Computed values

Task: estimate the DFT (PBEsol) result for CaNi3Zn2 in P6/mmm.
Answer: density of states within about 0.2 eV of the Fermi level 0.564 states/eV per atom, shear modulus (Hill average) 61.98 GPa, Young's modulus (Hill average) 158.1 GPa, elastic constant C11 179.6 GPa, elastic constant C12 63.22 GPa and elastic constant C13 87.67 GPa

Q: What does AM05 give for Hf2Co3Al in #166?
A: The density of states within about 0.2 eV of the Fermi level is 0.783 states/eV per atom.

Q: What does r2SCAN meta-GGA give for Cd2SnPbGe2P2As2 in #1 (biaxial ε∥ = -1.6%, (100) plane)?
A: The density of states within about 0.2 eV of the Fermi level is 0.057 states/eV per atom, the energy relative to the unstrained cell is 4.080 meV/atom and the mean in-plane stress, positive in tension is -1.717 GPa.

Q: What does BEEF-vdW give for HfNbRuZn in #139 (+2.25% [001]/[110] shear strain)?
A: The density of states within about 0.2 eV of the Fermi level is 0.808 states/eV per atom, the energy relative to the unstrained cell is 1.513 meV/atom and the shear stress is 1.319 GPa.

Task: estimate the PBEsol+SOC result for GaSn in #187.
Answer: density of states within about 0.2 eV of the Fermi level 0.492 states/eV per atom

Task: estimate the DFT (PBEsol) result for TaMo5 in Cmmm.
Answer: density of states within about 0.2 eV of the Fermi level 0.516 states/eV per atom, Drude plasma energy (mean over directions) 7.199 eV and resistivity times mean free path, ρλ (mean over directions) 7.947 10⁻¹⁶ Ω m²

Task: estimate the SOGGA11 result for PtNiCuAl3 in #156.
Answer: density of states within about 0.2 eV of the Fermi level 0.272 states/eV per atom, Drude plasma energy (mean over directions) 5.949 eV, Drude plasma energy (in the basal plane) 6.377 eV, Drude plasma energy (along c) 4.985 eV, resistivity times mean free path, ρλ (mean over directions) 11.65 10⁻¹⁶ Ω m² and resistivity times mean free path, ρλ (in the basal plane) 10.38 10⁻¹⁶ Ω m²

Task: estimate the r2SCAN meta-GGA result for PdGa7 in #225.
Answer: density of states within about 0.2 eV of the Fermi level 0.380 states/eV per atom